1. AuNaF4 (I4/mcm, No. 140), neutral vacant F site (Va_F), 24-atom simulation cell: DFT (PBE) (remark: doubtful) total magnetic moment per cell 1 μB
2. Rb2O6IBr (R3m), N substituting for O (next to 1 I), 16.7% N: PBEsol+D3(BJ) total magnetic moment per cell 1 μB, largest local magnetic moment (spin contribution) 0.545 μB
3. Ga6Al2TeSe7 (P3m1), Si substituting for Al (site 2 of 2), 25% Si: PBE+rVV10L (remark: doubtful) total magnetic moment per cell 0.182 μB, largest local magnetic moment (spin contribution) 0.021 μB
4. Ga2AlN3 (I-4m2), Ge substituting for N (next to 4 Ga), 1 in 15: DFT (PBE) total magnetic moment per cell 1 μB, largest local magnetic moment (spin contribution) 0.132 μB
5. CsLaNF (R3m), C substituting for N, 1 in 7: DFT (PBEsol) total magnetic moment per cell 1 μB, largest local magnetic moment (spin contribution) 0.580 μB
6. MoSeTe (Pmma, No. 51), Bi at the Mo position (Bi_Mo) (next to 2 Se and 4 Te), 1 of 8 replaced: PBE+D3(BJ) (remark: doubtful: the moment doesn't fit the electron count, so bands are partly filled on this k-mesh) total magnetic moment per cell 0.552 μB, largest local magnetic moment (spin contribution) 0.051 μB
7. WMo3S6Se2 (P3m1), As substituting for S (site 4 of 6), 1 in 18: DFT (LDA) (remark: doubtful) total magnetic moment per cell 0.004 μB, largest local magnetic moment (spin contribution) 0.001 μB
8. Tl3SbS3 (R3m), P substituting for S, 1 in 12: DFT (PBE) total magnetic moment per cell 1 μB, largest local magnetic moment (spin contribution) 0.590 μB
9. ordered Ga0.5Al0.5P (Pmn21, No. 31), neutral vacant P site (Va_P) (next to 1 Al and 3 Ga), (001)-oriented, in-plane biaxial strain of +1.5%, supercell size 32 atoms: revPBE (remark: doubtful: the moment doesn't fit the electron count, so bands are partly filled on this k-mesh) total magnetic moment per cell 0.685 μB, largest local magnetic moment (spin contribution) 0.075 μB
10. ordered Ga0.5Al1.5O3 (R3, No. 146), Ge at the Ga position (Ge_Ga), 1 of 4 replaced: DFT (PBE) total magnetic moment per cell 0.996 μB, largest local magnetic moment (spin contribution) 0.338 μB
11. TiSiC2 (R3m, No. 160), N at the C position (N_C) (next to 1 Si and 3 Ti), 6.25% N doping: revTPSS (remark: doubtful) total magnetic moment per cell 0.261 μB, largest local magnetic moment (spin contribution) 0.034 μB
12. HfZrS2Se2 (P3m1), As substituting for S (next to 3 Hf), under +1% of biaxial strain in the (0001) plane, 1 in 8: PBE+D3(BJ) (remark: doubtful) total magnetic moment per cell 0.193 μB, largest local magnetic moment (spin contribution) 0.027 μB